First-principles data

## La<sub>5</sub>Ni<sub>5</sub>Cu<sub>2</sub> (#12)
GGA-PBEsol results
mean density of states in a window of roughly ±0.4 eV centred on E<sub>F</sub>: 0.690 states/eV per atom

## Zn<sub>7</sub>Ga<sub>3</sub> (#2), neutral Zn-site vacancy (V<sub>Zn</sub>) (site 2 of 4), 30-atom cell, Zn-rich
PET-OMat-S (machine-learned potential) results
formation energy E<sub>f</sub>: 0.22 eV